* polar o-phase (Pca21) ZrO₂ (011) film with 16 layers of metal ions and vacuum on both sides, polar axis c, bare, faces named by its polarization as cut: r²SCAN+rVV10 (remark: not checked against measurements; the film left that phase as it relaxed, and what it became depends on the search) interlayer separation Δz between cation planes 13 and 14 (plane 1 at the positive polar surface) 1.310 Å, interlayer separation Δz between cation planes 14 and 15 (plane 1 at the positive polar surface) 2.493 Å, interlayer separation Δz between cation planes 15 and 16 (plane 1 at the positive polar surface) 1.140 Å